[r²SCAN] Lu2TiO5 (No. 63): net spin moment = 0.00 μB/atom
[r²SCAN] Ti33Ge2Si13 (No. 22): net spin moment = 0.01 μB/atom
[r²SCAN] Sc2ZrO5 (C2/c): net spin moment = 0.00 μB/atom
[HSE06] SrMn2F6 (No. 162): net spin moment = 1.11 μB/atom
[r²SCAN+rVV10] Mg8Hg22BeRhSe32 (P1): net spin moment = 0.00 μB/atom
[r²SCAN+rVV10] rock-salt AgF (Fm-3m): net spin moment = 0.00 μB/atom
[r²SCANh] Cu16In8Al7TcS32 (No. 81): net spin moment = 0.00 μB/atom
[r²SCAN+rVV10] Sc2NiSi (No. 225): net spin moment = 0.00 μB/atom
[r²SCAN+rVV10] tetraarsenic pentasulfide (No. 11): net spin moment = 0.00 μB/atom
[r²SCAN+rVV10] KZr4N5 (No. 166): net spin moment = 0.00 μB/atom
[r²SCAN] RaSm63 (No. 225) (remark: 4f moments left out): net spin moment = 0.00 μB/atom
[r²SCAN+rVV10] LiRhCdSn (No. 166): net spin moment = 0.00 μB/atom
[r²SCAN] Zr8Ga3Ge11AsTe (No. 38): net spin moment = 0.00 μB/atom
[r²SCAN] SrNb3Br9 (No. 2): net spin moment = 0.00 μB/atom
[r²SCAN] WNi5Cu3 (No. 25): net spin moment = 0.00 μB/atom
[r²SCAN] L12 Pt3Zn (Pm-3m): net spin moment = 0.00 μB/atom